1. TiCu₃P₂ (P2₁/c): r2SCAN+rVV10 magnetic moment 0.00 Bohr magnetons per atom
2. CrTiN (P4/nmm), double counting: fixed, bands: pbesol, kelvin: 600: PBEsol+DMFT at 600 K with a fixed double counting spectral weight on magnetic ions normalised to the total at the poorer edge of the DMFT energy gap, assigned 0 if there is no gap or a broad band sets it 0.00 %
3. Sr₂AlAsO₆ (P6₃mc): r2SCAN density ρ 5.42 g cm⁻³, energy of cohesion 5.37 eV per atom
4. Mg₂ZrO₃ (P6₃/mmc): r2SCAN density ρ 5.05 g cm⁻³, decomposition energy (negative if stable) 79 meV/atom, energy of cohesion 5.81 eV per atom
5. Rb4Ti2NH2OF15 (P1): GW (G0W0 from r2SCAN) calculated band gap 7.39 eV
6. ordered FeGa₁.₅Al₂.₅ (P4/nmm): r2SCAN cell volume per atom 14.7 Å³ per atom
7. ZrAsF (P1): r2SCAN+rVV10 magnetic moment 0.00 Bohr magnetons per atom
8. Au₃HSe₂O₈ (C2/m): r2SCAN bulk modulus B 26 GPa
9. Hf4PtAu2Si (Amm2): r2SCAN bulk modulus B 154 GPa
10. Sr₃PtTe₄ (P2₁/m): r2SCAN ΔE_f -1.52 eV per atom
11. V₃BO (Cmcm): r2SCAN bulk modulus B 213 GPa
12. sodium cuprate(III) (Cmcm): r2SCAN+U calculated minimum vertical gap between the valence and conduction bands 1.38 eV
13. nickel ferrite (C2/m): r2SCAN+U calculated minimum vertical gap between the valence and conduction bands 1.63 eV
14. HfNbMn₄ (P6₃mc), (213̄0) surface: PBEsol surface energy per unit area 3.12 J m⁻²
15. Ru2Ag3As5 (I4/mmm): r2SCAN+rVV10 magnetic moment 0.00 Bohr magnetons per atom
16. MnFe (Pnma), (112) surface, without spin polarization: PBEsol E_vac − E_F 5.07 eV